Within r2SCAN+rVV10, cubic LaAlO$_3$ (110) grown on tetragonal CuGaS$_2$ (101), lattice match 2 is found to have a work of separation of 1.20 J/m², a shortest distance across of 1.88 Å and an interface dipole of -1.30 eV. Within r2SCAN+rVV10, 3C-Ag (100) grown on cubic LaN (100) (remark: this method failed a lab check: work of separation) is found to have a work of separation of 1.07 J/m². Within r2SCAN+rVV10, chalcopyrite AgAlTe$_2$ (101) grown on rhombohedral Ca$_2$PI (0001) is found to have a work of separation of 0.360 J/m², a shortest distance across of 2.64 Å and an interface dipole of 0.496 eV. Within r2SCAN+rVV10, trigonal PtSe$_2$ (0001) grown on orthorhombic Sc$_2$Se$_3$ (001) (remark: this method failed a lab check: work of separation) is found to have a work of separation of 0.371 J/m². Within r2SCAN+rVV10, full-Heusler Co$_2$FeSi (111) grown on fcc Cu (111), lattice match 2 is found to have a work of separation of 3.66 J/m², a shortest distance across of 2.29 Å and a contact potential of -0.172 eV. pyrite CoS$_2$ (100) grown on tetragonal BaCu$_2$O$_2$ (001) was studied in r2SCAN+rVV10 (remark: this method failed a lab check: work of separation), where its work of separation equals 1.02 J/m². L12 TmIn$_3$ (110) grown on orthorhombic perovskite YScO$_3$ (001), lattice match 2 was studied in r2SCAN+rVV10 (remark: this method failed a lab check: work of separation), where its work of separation equals 1.61 J/m². Within r2SCAN+rVV10, cubic BaSe (100) grown on TiO$_2$ (112) (I4$_1$/amd) is found to have a work of separation of 0.420 J/m², a shortest distance across of 2.46 Å and an interface dipole of -1.26 eV.